Formula, System, Theory, Minimum O-Ti distance between adsorbate O and surface Ti [Å]
O2 + bare TiN(111) (Ti-terminated) system, "coverage 1.08 per nm², reacted: split into 2 × O (on Ti), 1 O-O bond opened", vdW-DF2, 1.99